DFT results

Compound & Symmetry & Case & Functional & Remark & Surface energy per unit area [J/m^2] \\
\hline
(01-12) WZnN$_{2}$ surface & R3m, rhombohedral & - & r2SCAN & may be polar & 2.09 \\
(210) AlInMgS$_{4}$ surface & P4$_{1}$22, tetragonal & - & r2SCAN+rVV10 & - & 0.75 \\
BaIr2P2 & C2/c & (110) surface & r2SCAN & - & 0.84 \\
HfOs2Al2 & I4/mmm & (110) surface & r2SCAN & - & 2.57 \\
(20-21) AlGa$_{2}$Sc surface & P-3m1, trigonal & - & r2SCAN & - & 1.04 \\
(101) HgAg$_{2}$GeSe$_{4}$ surface & I-4, tetragonal & - & r2SCAN+rVV10 & - & 0.37 \\
(0001) Nb$_{4}$KSi$_{8}$N$_{16}$ surface & P-6m2, hexagonal & - & r2SCAN & - & 0.26 \\
ScW2Mo & P3m1 & (10-13) surface & r2SCAN & - & 2.63 \\
(21-31) C$_{8}$O$_{15}$S surface & R3, rhombohedral & - & r2SCAN+rVV10 & - & 0.11 \\
(0001) Y$_{3}$O$_{3}$ClF$_{2}$ surface & P-3m1, trigonal & - & r2SCAN+rVV10 & - & 0.16 \\
TlMg3Zn8Te12 & P1 & (100) surface & r2SCAN & - & 0.31 \\
(13-41) Zn$_{3}$CuBa$_{4}$Si$_{19}$ surface & R3c, rhombohedral & - & r2SCAN & - & 0.96 \\
Nb6I13F & C2221 & (010) surface & r2SCAN+rVV10 & - & 0.13 \\
(0001) NbCsTeO$_{6}$ surface & P312, trigonal & - & r2SCAN & - & 0.29 \\
(230) Be$_{3}$CdSe$_{4}$ surface & Pmn2$_{1}$, orthorhombic & - & r2SCAN+rVV10 & - & 0.54 \\
(0001) ZrHf$_{2}$CaN$_{4}$ surface & R-3m, rhombohedral & - & r2SCAN & - & 1.73 \\
(100) Mo$_{2}$Hf$_{2}$SiO$_{12}$ surface & Pbcn, orthorhombic & - & r2SCAN & - & 0.49 \\
orthorhombic DyAl3C3(0 1 1) & No. 61 & - & r2SCAN+rVV10 & perhaps lowered by a distortion & 2.33 \\
(10-11) CuBaSb surface & P6$_{3}$/mmc, hexagonal & - & r2SCAN & - & 0.66 \\
(100) RhZrGe surface & Pnma, orthorhombic & - & r2SCAN & - & 2.17 \\
(203) ordered TiGa$_{0.5}$Al$_{0.5}$ surface & P4/mmm, tetragonal & - & r2SCAN & - & 1.90 \\
(041) Ga$_{5}$ZnHfP$_{7}$ surface & C222, orthorhombic & - & r2SCAN & may be polar & 1.01 \\
(10-13) AlZnAg surface & P-3m1, trigonal & - & r2SCAN & - & 0.83 \\
(310) ordered Mg$_{0.8}$Hg$_{0.2}$S surface & I-4, tetragonal & - & r2SCAN & - & 0.70 \\
Th3C4As & I-42m & (110) surface & r2SCAN+rVV10 & - & 0.80 \\
ThTi2O6 & P-31m & (2-1-12) surface & r2SCAN & - & 1.10 \\
Ho2ScHfRe4Os4 & P3m1 & (10-11) surface & r2SCAN & - & 2.60 \\
TaW2Co2NiB3 & P21/c & (110) surface, no spin & LDA & - & 4.02 \\
(001) Ag$_{4}$AuRu$_{3}$S$_{8}$O$_{32}$ surface & P-1, triclinic & - & r2SCAN & - & 0.37 \\
(11-20) Pt$_{4}$Th$_{3}$ surface & R-3, rhombohedral & - & r2SCAN & - & 1.26 \\
(011) NiCoWTaB$_{2}$ surface & Pmn2$_{1}$, orthorhombic & no spin & r2SCAN & - & 3.79 \\
(11-20) CuPt$_{4}$K surface & P-6m2, hexagonal & - & r2SCAN & - & 1.32 \\